According to r2SCAN+SOC, BaSr2In (P4mm, #99) has a mean density of states in a window of roughly ±0.4 eV centred on E_F of 0.918 states/eV per atom.
According to GGA-PBEsol, a neutral Si vacancy (V_Si) in Y6Si2SbTe3 (P-1, #2) (36-site supercell, all Δμ = 0 relative to the elemental phases) has a formation enthalpy of 2.33 eV.